At the PBE0 level, trigonal Cd$_{2}$Pb$_{2}$Se$_{3}$Te in No. 156 (keeping the Cd$_{2}$Hg$_{2}$Se$_{3}$Te lattice) shows a calculated band gap E$_{g}$ of 1.84 eV. At the ωB97X level, triclinic C$_{4}$H$_{12}$F$_{4}$O$_{2}$Se$_{2}$Sn$_{2}$ in No. 2 (+1.2% [100] uniaxial strain) shows a calculated band gap E$_{g}$ of 9.23 eV. According to HSE06, monoclinic Cu$_{3}$AsCl$_{3}$ in No. 6 has a calculated band gap E$_{g}$ of 0.00 eV. According to r2SCAN50, rhombohedral PbTl$_{2}$MoWO$_{8}$ in No. 160 has a calculated band gap E$_{g}$ of 7.09 eV. At the HSE06 level, ZnGa2SnO6 in R3 (+1% uniaxial strain along [11-20]) shows a calculated band gap E$_{g}$ of 3.70 eV. According to HSE06, tetragonal Al$_{4}$GeSb$_{2}$Se in No. 121 has a calculated band gap E$_{g}$ of 1.38 eV. According to PBEsol+DMFT, rhombohedral Ca$_{2}$ReRh$_{3}$ in No. 166 has a calculated band gap E$_{g}$ of 0.00 eV. At the HSE06 level, monoclinic BiAsTe$_{3}$ in No. 11 shows a calculated band gap E$_{g}$ of 0.86 eV.